DFT results

Task: estimate the r2SCAN result for a nearest-neighbor F$_\text{O}$–H$_\text{i}$ pair in theta-aluminum(III) oxide (q = 0, 3-coordinate O site, point group C1).
Answer: length of the shortest H–Al bond at the defect center 1.601 angstrom, average F–Al bond length over 2 bonds to the defect F 1.893 angstrom and total spin moment m$_{spin}$ 0 μB